Simulation summary

* gaseous BH2(PH3), name: dihydrido(phosphine)boron: ωB97M-V//ωB97X-D3(BJ) contribution of phosphorus 3p atomic orbitals to the molecular orbital holding the excess electron in the rearranged anion 74 %, contribution of hydrogen 1s atomic orbitals to the molecular orbital holding the excess electron in the rearranged anion 10 %, contribution of boron 2p atomic orbitals to the molecular orbital holding the excess electron in the rearranged anion 8 %, contribution of phosphorus 3s atomic orbitals to the molecular orbital holding the excess electron in the rearranged anion 5 %, RMS radius of the excess-electron orbital in the rearranged anion 1.8 Å